Computed values

[HSE06@PBE] GeZn2O3 [P3m1]: theoretical band gap = 1.61 eV